First-principles data

Within DFT (r2SCAN), Ra2ZnReO6 (space group Fm-3m) is found to have a mean Bader charge (Ra) of 1.64 e, a mean Bader charge (Zn) of 1.40 e, a mean Bader charge (Re) of 2.75 e and a mean Bader charge (O) of -1.24 e. CaCd2Cl6 (space group R3) was studied in r2SCAN+rVV10, where its mean Bader charge (Ca) equals 1.60 e, its mean Bader charge (Cd) equals 1.23 e and its mean Bader charge (Cl) equals -0.68 e. NaHAt (space group P-1) was studied in r2SCAN+rVV10, where its mean Bader charge (Na) equals 0.86 e, its mean Bader charge (H) equals -0.03 e and its mean Bader charge (At) equals -0.83 e. Ca2La4Ti5O18 (space group R-3m) was studied in DFT (r2SCAN), where its mean Bader charge (Ca) equals 1.65 e, its mean Bader charge (La) equals 2.17 e, its mean Bader charge (Ti) equals 2.33 e and its mean Bader charge (O) equals -1.31 e. Within DFT (r2SCAN), Bi2Nb3S6 (space group P63/mcm) is found to have a mean Bader charge (Bi) of 0.53 e, a mean Bader charge (Nb) of 1.60 e and a mean Bader charge (S) of -0.98 e. Mg5Au2 (space group C2/c) was studied in DFT (r2SCAN), where its mean Bader charge (Mg) equals 1.45 e and its mean Bader charge (Au) equals -3.62 e. Within DFT (r2SCAN), TcAlGe (space group I4mm) is found to have a mean Bader charge (Tc) of -1.41 e, a mean Bader charge (Al) of 1.90 e and a mean Bader charge (Ge) of -0.49 e. Within DFT (r2SCAN), Y5GeSi2 (space group I4/mcm) is found to have a mean Bader charge (Y) of 1.37 e, a mean Bader charge (Ge) of -2.43 e and a mean Bader charge (Si) of -2.13 e. PaS3 (space group P21/m) was studied in r2SCAN+rVV10, where its mean Bader charge (Pa) equals 2.28 e and its mean Bader charge (S) equals -0.76 e. Within DFT (r2SCAN), PdPt2B2 (space group Cc) is found to have a mean Bader charge (Pd) of -0.01 e, a mean Bader charge (Pt) of -0.32 e and a mean Bader charge (B) of 0.32 e. Within DFT (r2SCAN), ZnZr2Se4 (space group Fd-3m) is found to have a mean Bader charge (Zn) of 0.82 e, a mean Bader charge (Zr) of 1.86 e and a mean Bader charge (Se) of -1.13 e. Co2VGa (space group Fm-3m) was studied in DFT (r2SCAN), where its mean Bader charge (Co) equals -0.55 e, its mean Bader charge (V) equals 1.05 e and its mean Bader charge (Ga) equals 0.05 e.